Calculated properties

- CaLaAsSe (R3m), (11-20) face, film thickness 6.4 Å: BEEF-vdW electron affinity 3.35 eV
- LiSnBr3 (Cmc21), freestanding sheet, 2L: vdW-DF2 electron affinity 4.43 eV
- MgCu2SiSe4 (I-42m), (100) face, film thickness 5.7 Å: GAM (remark: doubtful: the cells may differ in a second way, such as a distortion that only some of them made, so their differences needn't come from the stated change) electron affinity 2.84 eV
- HfZr3Se8 (R-3m), freestanding sheet, 3L: rev-vdW-DF2 electron affinity 5.43 eV
- ScSe2, (001) thin film, ≈10-Å-thick layer: LDA electron affinity 4.56 eV
- CsSrSbBr6 (P312), (11-20) face, film thickness 3.8 Å: HSE06 (remark: doubtful: the cells may differ in a second way, such as a distortion that only some of them made, so their differences needn't come from the stated change) electron affinity 3.79 eV
- Ca2SnSe4 (Pbam), (010) face, film thickness 11.7 Å: r2SCAN electron affinity 4.50 eV
- Pt3Se4Te2, vanadium-on-platinum substitution (next to 3 Se and 3 Te) in a sheet, 1-in-9 replacement: HISS (remark: doubtful) electron affinity 5.09 eV
- CsPO2H2 (Pnma), (100) face, film thickness 12.7 Å: HSE06 electron affinity 0.61 eV
- BaZnCl4 (Pbcn), (001) surface, 10.2 Å film: PBEsol electron affinity 2.89 eV
- TiRhAs (F-43m), (110) surface, 4.1 Å film: LDA electron affinity 4.22 eV
- SrAg5Se4 (Immm), (100) face, film thickness 8.4 Å: PBEsol electron affinity 4.32 eV
- InGa3Se3S (Pm), freestanding sheet, 1-layer: r2SCAN+D4+SOC electron affinity 3.85 eV
- ZnMoO4 (P2/c), (110) surface, 3.6 Å film: r2SCAN electron affinity 4.25 eV
- Cs2TlCl5 (I4mm), (100) face, film thickness 7.7 Å: HISS+SOC electron affinity 4.12 eV
- BaSrCdAs2 (Cmc21), (100) face, film thickness 9.0 Å: PBEsol electron affinity 3.08 eV
- LiAlP2S6 (C2/c), freestanding sheet, 1-layer: HSE06+D3 electron affinity 3.19 eV
- Tl2ZnF4 (I4/mmm), (100) surface, 10.3 Å film: r2SCAN electron affinity 2.73 eV
- K2PbSSe (P21/m), (010) face, film thickness 10.8 Å: HSE06 electron affinity 2.25 eV
- InGa5Te3Se3, sheet: PBEsol (remark: doubtful) electron affinity 3.62 eV
- AsP (C2/m), freestanding sheet, 2L: mBEEF electron affinity 4.26 eV
- In2GaAl2As5 (C2), (100) face, film thickness 9.2 Å: r2SCAN electron affinity 3.68 eV
- anatase-type zirconium(IV) oxide, (110) face, film thickness 5.7 Å: LDA electron affinity 3.25 eV [lab value: ZrO2 (phase not stated): electron affinity 2.4 eV]
- BaCuBSe3 (C2/m), (001) face, film thickness 14.1 Å: HSE06 electron affinity 3.08 eV